{"compound": "HfO2 (amorphous, bare surface)", "system": "reaction [C4H9S]* + Ru(tmm)(CO)3 → [C4H9S]Ru(tmm)(CO)2* + CO (Ru(tmm)(CO)3 = tricarbonyl(trimethylenemethane)ruthenium) at a full inhibitor layer of butanethiol (bound by BuSH → C4H9S* + H*; 0.8 per nm²), A = 1.19 nm², P = 10 Pa", "method": "transition-state theory on ωB97M-V//r²SCAN+rVV10", "remark": "not checked against measurements; an unconfirmed saddle; one patch of a glass that a learned potential made; with estimated vibrations", "Arrhenius activation energy of the reaction from the adsorbed state at 250 °C [eV]": 1.72, "log10 k_fwd (k_fwd in s⁻¹, adsorbed reactant) at 250 °C": -3.5, "decadic logarithm of the reverse reaction rate constant, k in s⁻¹, at 250 °C": 2.1, "log10 of the reaction probability per surface collision at 250 °C": -9.5}
{"compound": "TiN(111) with a full monolayer of O at the next-layer N lattice sites and 1/3 ML H bonded to O", "system": "reaction C6H11O* + H* → C6H12O at a full inhibitor layer of 3-hexyne (bound by hexyne + H* → C6H11*; 3.1 per nm²), simulation cell cross-section 1.62 nm²", "method": "RPBE//r²SCAN+rVV10", "remark": "r2SCAN+rVV10 missed its lab check on layers' densities and losses", "activation energy barrier [eV]": 1.33, "ΔE_rxn (adsorbed products) [eV]": 0.97, "reaction energy to the separated products [eV]": -0.36, "desorption energy of the gaseous by-product [eV]": -1.33}
{"compound": "clean W(110) surface", "system": "reaction Mo(CO)6 → Mo(CO)5* + CO* at a full inhibitor layer of (dimethylamino)dimethyl(octyl)silane (bound by SiMe2(nOct)(NMe2) → SiC11H26N* + CH3*; 1.3 per nm²), less one molecule per cell,, simulation cell cross-section 1.48 nm²", "method": "optB88-vdW//r²SCAN+rVV10", "remark": "not checked against measurements", "ΔE, separated reactants → adsorbed products [eV]": -4.54}
{"compound": "amorphous SiO2 with 4.1 OH per nm², carrying the product of O-H* + Ru(acac)2(CO)2 → O-Ru(acac)(CO)2* + Hacac", "system": "reaction Ru(acac)(CO)2* + H2 → RuH(CO)2* + Hacac, A = 1.45 nm², P = 10 Pa", "method": "transition-state theory on r²SCAN+rVV10", "remark": "not checked against measurements; one patch of a glass that a learned potential made; the precursor's own reaction is doubtful; the slab has a lower form", "log10 of net reaction events per site per second at 150 °C, disregarding competing reactions": -0.4, "log10 of net reaction events per site per second at 250 °C, disregarding competing reactions": 0.6, "log10 of net reaction events per site per second at 350 °C, disregarding competing reactions": 1.0, "log10 of net reaction events per site per second at 450 °C, disregarding competing reactions": 1.1}
{"compound": "clean Ru(0001) surface", "system": "reaction [C6H15O3Si]* + HfCp2Me2 → Me* + [C6H15O3Si]Hf(C5H5)2Me* (HfCp2Me2 = bis(cyclopentadienyl)dimethylhafnium) at a full inhibitor layer of trimethoxy(propyl)silane (bound by Si(nPr)(OMe)3 → SiC6H15O3* + ½ H2; 1.9 per nm²), simulation cell cross-section 1.57 nm²", "method": "rev-vdW-DF2//r²SCAN+rVV10", "remark": "not checked against measurements; an unconfirmed saddle", "transition-state level, with the zero of energy at the separated reactants [eV]": 0.87, "energy barrier with respect to the adsorbed state [eV]": 1.44}